First-principles data

Within PBEsol, tetragonal Co₂NiGe₂ [No. 127] is found to have a DOS near EF (about ±0.2 eV) of 0.692 states/eV per atom.

Within revTPSS, monoclinic GeBiS [No. 12] is found to have a DOS near EF (about ±0.2 eV) of 0.168 states/eV per atom.

tetragonal ordered Tl₂Se₂.₅Te₀.₅ [No. 87] was studied in PBEsol, where its DOS near EF (about ±0.2 eV) equals 0.531 states/eV per atom.

orthorhombic AuPtCa₂ [No. 38] (+1.2% uniaxial deformation along [100]) was studied in PBEsol, where its DOS near EF (about ±0.2 eV) equals 0.351 states/eV per atom, its mean Fermi velocity ⟨vF⟩ equals 6.777 10⁵ m/s, its energy relative to the unstrained structure equals 0.522 meV/atom and its axial stress under uniaxial loading (tensile positive) equals 0.690 GPa.

MoReTe4 [P-6m2] (at 2 GPa) was studied in rev-vdW-DF2, where its DOS near EF (about ±0.2 eV) equals 0.646 states/eV per atom.

hexagonal NiCo₃ [No. 194] (-2.4% uniaxial deformation along [1-100]) was studied in r²SCAN, where its DOS near EF (about ±0.2 eV) equals 0.557 states/eV per atom, its degree of spin polarisation around EF equals -55.85 % and its maximum local spin moment equals 1.841 Bohr magnetons.

Within PBEsol, tetragonal NiW₄ [No. 87] (-3% isotropic strain within the (001) plane) is found to have a DOS near EF (about ±0.2 eV) of 0.794 states/eV per atom, an energy relative to the unstrained structure of 23.88 meV/atom and a ⟨σ∥⟩ (tension positive) of -7.824 GPa.

cubic Co₂NbSb [No. 225] was studied in rMGGAC, where its DOS near EF (about ±0.2 eV) equals 0.382 states/eV per atom, its mean Fermi velocity ⟨vF⟩ equals 2.920 10⁵ m/s, its degree of spin polarisation around EF equals 97.39 % and its maximum local spin moment equals 1.585 Bohr magnetons.

tetragonal Hg₂PdTa [No. 123] (fixed ZrPdHg₂ cell) was studied in r²SCAN, where its DOS near EF (about ±0.2 eV) equals 1.016 states/eV per atom.

Within PBEsol, orthorhombic Ni₅IrTaTi [No. 25] (-1.5% isotropic strain within the (010) plane) (remark: doubtful: the average over energy may be far from the value at the Fermi level itself, and can even change the other way) is found to have a DOS near EF (about ±0.2 eV) of 0.350 states/eV per atom.

Within LAK, rhombohedral Zr₄N₃ [No. 160] (+1.6% isotropic strain within the (0001) plane) (remark: doubtful: the average over energy may be far from the value at the Fermi level itself, and can even change the other way) is found to have a DOS near EF (about ±0.2 eV) of 0.642 states/eV per atom.

rhombohedral Rh₃CuCa₂ [No. 166] was studied in OFR2, where its DOS near EF (about ±0.2 eV) equals 0.975 states/eV per atom.

Within rVV10, Ta3Zr2CN4 [P3m1] is found to have a DOS near EF (about ±0.2 eV) of 0.565 states/eV per atom.

tetragonal Ag₈Ni [No. 139] was studied in BEEF-vdW, where its DOS near EF (about ±0.2 eV) equals 0.347 states/eV per atom.

Within HSE03, rhombohedral MoAl₃C₄ [No. 166] (fixed Ti₃MoC₄ cell) is found to have a DOS near EF (about ±0.2 eV) of 0.315 states/eV per atom.

Within PBEsol, AlB2-type TaB2 [P6/mmm] is found to have a DOS near EF (about ±0.2 eV) of 0.326 states/eV per atom and a mean Fermi velocity ⟨vF⟩ of 8.862 10⁵ m/s.

WC-type NbN [No. 187] ([0001], [11-20] shear strain component = +1.5%) was studied in HSE06, where its DOS near EF (about ±0.2 eV) equals 0.027 states/eV per atom.

Within SCAN, LaRhSi2 [Cmcm] is found to have a DOS near EF (about ±0.2 eV) of 0.502 states/eV per atom.

Within PBEsol+SOC, tetragonal NiVBaP₂ [No. 119] (-2% isotropic strain within the (001) plane) is found to have a DOS near EF (about ±0.2 eV) of 0.541 states/eV per atom, a maximum local spin moment of 0.895 Bohr magnetons and a largest magnitude of the atomic orbital moment μL of 0.003 Bohr magnetons.

Within LDA, hexagonal Sn₂MnZr₆ [No. 189] (at 8 GPa) is found to have a DOS near EF (about ±0.2 eV) of 1.067 states/eV per atom.

Within optB86b-vdW, monoclinic Pd₅S [No. 12] is found to have a DOS near EF (about ±0.2 eV) of 0.820 states/eV per atom.

Within r²SCAN, MoPt3 [Pm-3m] (-0.75% biaxial strain in the (001) plane) is found to have a DOS near EF (about ±0.2 eV) of 0.698 states/eV per atom, a mean Fermi velocity ⟨vF⟩ of 3.768 10⁵ m/s, a degree of spin polarisation around EF of 68.73 %, a maximum local spin moment of 1.672 Bohr magnetons, an energy relative to the unstrained structure of 1.938 meV/atom and a ⟨σ∥⟩ (tension positive) of -2.554 GPa.

InGeTe3 [P21/m] was studied in BEEF-vdW, where its DOS near EF (about ±0.2 eV) equals 0.353 states/eV per atom.

tetragonal FeMoV₆ [No. 123] was studied in WC, where its DOS near EF (about ±0.2 eV) equals 0.998 states/eV per atom.